First-principles data

Calculations on an isolated sheet of Hf3TiS8 (P-3m1) (number of layers: 1) with DFT (PBE) yield a calculated lowest direct band-gap energy E_dir of 0.728 eV.